## bare W(110), reaction Mo(cht)(CO)3 → Mo(cht)(CO)2* + CO* (Mo(cht)(CO)3 = tricarbonyl(cycloheptatriene)molybdenum) at a full inhibitor layer of acetic acid (bound by AcOH → C2H3O2* + ½ H2; 7.4 per nm²), less one molecule per cell,, 1.48 nm² cell, gas at 10 Pa
transition-state theory on rev-vdW-DF2//r2SCAN+rVV10 results
remark: not checked against measurements; a lower path may exist; an unconfirmed saddle; with estimated vibrations
log10 of the net turnover frequency in s⁻¹ at 150 °C, neglecting competing reactions: -22.3
log10 of the net turnover frequency in s⁻¹ at 250 °C, neglecting competing reactions: -18.9
log10 of the net turnover frequency in s⁻¹ at 350 °C, neglecting competing reactions: -16.6

## cyclo[C(CH2CH3)(SiH)CHCHCHCH]* → cyclo[C(CH2CH3)(Si)CHCHCHCH]* + H* on Ru/Si-terminated CsCl-type RuSi(110)
r2SCAN+rVV10//rev-vdW-DF2 results
remark: the same calculation in rev-vdW-DF2 missed its lab check
activation energy from the adsorbed reactant: 0.71 eV

## AlCl3 adsorbate on F-modified α-cristobalite SiO2(101) (F: 4.9 nm⁻²), associative (non-dissociative) adsorption at 0.61 nm⁻²
r2SCAN+rVV10 results
Q_Bader(adsorbate), net: 0.04 e
shift in the local vacuum level above the surface upon adsorption: 0.48 eV

## β-Si3N4(0001) with 6.0 NH2 and 6.0 NH per nm², C atom (in C4H12NSi; bonded to 3 H and N; one of 2 alike) of the adsorbed product of the step N-H* + SiMe2(NMe2)2 → N-SiMe2(NMe2)* + HNMe2, coverage 0.67 per nm²
r2SCAN ΔSCF on r2SCAN+rVV10 geometries results
remark: its lab check passed, but had no case like this; the product may have lower forms
C 1s core-level binding energy (CLBE, from the surface's pre-adsorption vacuum level, aligned to one measured peak): 290.00 eV

## amorphous InGaZnO4 (a-InGaZnO4), In atom (bonded to 5 O; 3.64 Å from the defect) at an O vacancy holding one H (charge +1; as H on metal; the missing O was bonded to 1 In, 1 Ga and 1 Zn; nearest metals Ga at 2.0 Å, In at 2.3 Å, Zn at 2.5 Å, Ga at 2.8 Å and Ga at 3.2 Å)
r²SCAN results
remark: not checked against measurements; a learned potential made the glass; without the cell's charged background, about 0.2 eV higher per unit of positive charge; with the core hole its sign may differ
initial-state contribution to the In 1s binding energy shift from the average over In atoms in the defect-free film: 0.17 eV
initial-state ΔBE(In 1s) vs. the same atom without the defect: 0.06 eV

## pair of neutral Cu and Re atoms in vacuum, lowest electronic state found, relative to the separated-atom limit
scalar-relativistic PBE0 results
remark: not checked against measurements; lacks spin-orbit coupling, which matters here
pair interaction energy at an interatomic distance of 1.6 Å: 8.867 eV
pair interaction energy at an interatomic distance of 1.8 Å: 2.676 eV
pair interaction energy at an interatomic distance of 2 Å: 0.054 eV
pair interaction energy at an interatomic distance of 2.2 Å: -0.948 eV

## the reaction CCHCHCCHC* → CCHCHC* + CHC* on Rh(111) precovered with 3.0 I per nm², 1.01 nm² cell
r2SCAN+rVV10//rev-vdW-DF2 results
remark: the same calculation in rev-vdW-DF2 missed its lab check on clean surfaces' barriers; the slab's lower magnetic state isn't used
activation energy from the adsorbed reactant: 1.53 eV
reverse reaction barrier with respect to separately adsorbed products: 1.62 eV
change in apparent activation energy relative to the clean surface, both measured from the gas phase: 0.69 eV

## gas-phase dissociative ionization e⁻ + ZnHPh → ZnH + Ph⁺ + 2 e⁻
ωB97M-V//ωB97X-D3(BJ) results
remark: not checked against measurements
minimum energy thermochemically required for the reaction at 0 K: 11.61 eV